DFT results

Crystal	Symmetry	Theory	Result
Ti4FePt5	P4/mmm	DFT (r2SCAN)	minimum Ti–Fe interatomic distance 2.59 Å; minimum Ti–Pt interatomic distance 2.67 Å
Ba4Rh3Cu	Pmm2	DFT (r2SCAN)	minimum Rh–Cu interatomic distance 2.46 Å; smallest rhodium–rhodium separation d_min 2.47 Å; minimum Ba–Rh interatomic distance 3.04 Å; minimum Ba–Cu interatomic distance 3.17 Å
Y3BiS6	P21/m	DFT (r2SCAN)	minimum Y–S interatomic distance 2.67 Å; minimum Bi–S interatomic distance 2.77 Å
SnBi	Imm2	r²SCAN+rVV10	minimum Sn–Bi interatomic distance 3.17 Å
C9H4ClNO4	P21/c	r²SCAN+rVV10	minimum C–H interatomic distance 1.08 Å; minimum C–O interatomic distance 1.21 Å; minimum O–N interatomic distance 1.22 Å; smallest carbon–carbon separation d_min 1.36 Å; minimum C–Cl interatomic distance 1.71 Å
ScRh2B2	I4/mmm	DFT (r2SCAN)	smallest boron–boron separation d_min 1.89 Å; minimum Rh–B interatomic distance 2.21 Å; minimum Sc–Rh interatomic distance 2.82 Å
Ca5Al2Sb	I4/mcm	DFT (r2SCAN)	smallest aluminum–aluminum separation d_min 2.62 Å; minimum Ca–Al interatomic distance 3.17 Å; minimum Ca–Sb interatomic distance 3.42 Å
Ac2SI2	R-3m	r²SCAN+rVV10	minimum Ac–S interatomic distance 3.01 Å; minimum Ac–I interatomic distance 3.37 Å
BaMg2In4Al	R-3m	DFT (r2SCAN)	minimum In–Al interatomic distance 2.82 Å; minimum Mg–In interatomic distance 3.02 Å; minimum Ba–In interatomic distance 3.61 Å
Ba2N2Se	C2/c	r²SCAN+rVV10	smallest nitrogen–nitrogen separation d_min 1.23 Å; minimum Ba–N interatomic distance 2.67 Å; minimum Ba–Se interatomic distance 3.24 Å
Sr8CuIn2	C2/m	DFT (r2SCAN)	minimum Sr–Cu interatomic distance 3.36 Å; minimum Sr–In interatomic distance 3.39 Å
CrPd12Cu6	R-3	DFT (r2SCAN)	minimum Pd–Cu interatomic distance 2.65 Å; smallest palladium–palladium separation d_min 2.66 Å; minimum Cr–Pd interatomic distance 2.72 Å
La4FeIn	Immm	DFT (r2SCAN)	smallest iron–iron separation d_min 2.34 Å; minimum La–Fe interatomic distance 2.82 Å; smallest lanthanum–lanthanum separation d_min 3.24 Å; minimum La–In interatomic distance 3.52 Å
LaMn9Si4	I4/mcm	DFT (r2SCAN)	minimum Mn–Si interatomic distance 2.39 Å; smallest manganese–manganese separation d_min 2.44 Å; minimum La–Mn interatomic distance 3.33 Å
Ni5PdAl6	Cmmm	DFT (r2SCAN)	minimum Ni–Al interatomic distance 2.46 Å; minimum Pd–Al interatomic distance 2.55 Å
Rb2BeO2	P21/c	DFT (r2SCAN)	minimum Be–O interatomic distance 1.49 Å; minimum Rb–O interatomic distance 2.79 Å
Ti5Sn3N	P63/mcm	DFT (r2SCAN)	minimum Ti–N interatomic distance 2.16 Å; smallest titanium–titanium separation d_min 2.71 Å; minimum Ti–Sn interatomic distance 2.79 Å
C13H11FeN2O9	P-1	r²SCAN+rVV10	minimum H–O interatomic distance 0.97 Å; minimum H–C interatomic distance 1.08 Å; minimum C–O interatomic distance 1.23 Å; minimum N–O interatomic distance 1.32 Å; minimum N–C interatomic distance 1.33 Å; minimum Fe–O interatomic distance 1.96 Å
K2PaNbO6	P4mm	DFT (r2SCAN)	minimum Nb–O interatomic distance 1.81 Å; minimum Pa–O interatomic distance 2.16 Å; minimum K–O interatomic distance 2.90 Å
Na2CuCrF7	Pnma	r²SCAN+U	minimum Cr–F interatomic distance 1.90 Å; minimum Cu–F interatomic distance 1.90 Å; minimum Na–F interatomic distance 2.23 Å
(C4H8N10)Cl2·2H2O	P-1	r²SCAN+rVV10	minimum H–O interatomic distance 0.98 Å; minimum H–N interatomic distance 1.02 Å; minimum C–H interatomic distance 1.08 Å; smallest nitrogen–nitrogen separation d_min 1.25 Å; minimum C–N interatomic distance 1.29 Å; minimum H–Cl interatomic distance 2.15 Å
TlAg2MoCl6	R-3	r²SCAN+U+rVV10	minimum Mo–Cl interatomic distance 2.48 Å; minimum Ag–Cl interatomic distance 2.74 Å; minimum Tl–Cl interatomic distance 3.18 Å
Cs3PrHo2S6	C2/m	r²SCAN+rVV10	minimum Ho–S interatomic distance 2.76 Å; minimum Pr–S interatomic distance 2.87 Å; minimum Cs–S interatomic distance 3.41 Å
K3Al2H9	P63/mmc	DFT (r2SCAN)	minimum Al–H interatomic distance 1.67 Å; minimum K–H interatomic distance 2.77 Å
Hf2MnAl3	P63/mmc	DFT (r2SCAN)	smallest aluminum–aluminum separation d_min 2.60 Å; minimum Mn–Al interatomic distance 2.62 Å; minimum Hf–Al interatomic distance 3.02 Å
C10H8CdCl2N2	C2/c	r²SCAN+rVV10	minimum H–C interatomic distance 1.08 Å; minimum N–C interatomic distance 1.33 Å; minimum N–Cd interatomic distance 2.35 Å; minimum Cd–Cl interatomic distance 2.57 Å
CaThCl6	R-3	r²SCAN+rVV10	minimum Th–Cl interatomic distance 2.69 Å; minimum Ca–Cl interatomic distance 2.73 Å
GaTi4N2S	P-6m2	DFT (r2SCAN)	minimum Ti–N interatomic distance 2.08 Å; minimum Ti–S interatomic distance 2.46 Å; minimum Ga–Ti interatomic distance 2.79 Å
Si	P2221	DFT (r2SCAN)	smallest silicon–silicon separation d_min 2.32 Å
CaYIr2Ge4	Immm	DFT (r2SCAN)	minimum Ir–Ge interatomic distance 2.45 Å; smallest germanium–germanium separation d_min 2.46 Å; minimum Ca–Ge interatomic distance 2.93 Å; minimum Y–Ir interatomic distance 3.13 Å
Rb2NaTlF6	C2/m	DFT (r2SCAN)	minimum Tl–F interatomic distance 2.16 Å; minimum Na–F interatomic distance 2.24 Å; minimum Rb–F interatomic distance 2.93 Å
K2LiZnF6	Fm-3m	DFT (r2SCAN)	minimum Zn–F interatomic distance 1.94 Å; minimum Li–F interatomic distance 2.03 Å; minimum K–F interatomic distance 2.81 Å